DFT results

[r2SCAN, for the best-conducting or the mean polarisation] BaIr2Si2 (I4/mmm), wavelength: 633, thickness: 10 (remark: above a zero of ε1 at 1.20 eV that is too damped to count): lowest plasmon energy for the electric field along the most conductive direction or averaged over directions = 8.92 eV
[r2SCAN, for the best-conducting or the mean polarisation] YScSe2 (P63/mmc): lowest plasmon energy for the electric field along the most conductive direction or averaged over directions = 17.78 eV
[r2SCAN, for the best-conducting or the mean polarisation] CaPtCd (P-62m), wavelength: 633, thickness: 10: lowest plasmon energy for the electric field along the most conductive direction or averaged over directions = 7.55 eV
[PBE, for the best-conducting or the mean polarisation] LiGaAl (Cmcm), wavelength: 286, thickness: 10: lowest plasmon energy for the electric field along the most conductive direction or averaged over directions = 13.40 eV
[r2SCAN, for the best-conducting or the mean polarisation] BaTh2C6 (C2/m): lowest plasmon energy for the electric field along the most conductive direction or averaged over directions = 2.76 eV
[r2SCAN, for the best-conducting or the mean polarisation] rutile NbO2 (P42/mnm): lowest plasmon energy for the electric field along the most conductive direction or averaged over directions = 2.96 eV
[r2SCAN, for the best-conducting or the mean polarisation] PtAsS (P213) (remark: above a zero of ε1 at 1.53 eV that is too damped to count): lowest plasmon energy for the electric field along the most conductive direction or averaged over directions = 21.35 eV
[r2SCAN, for the best-conducting or the mean polarisation] HfRe2Si (Fm-3m): lowest plasmon energy for the electric field along the most conductive direction or averaged over directions = 23.14 eV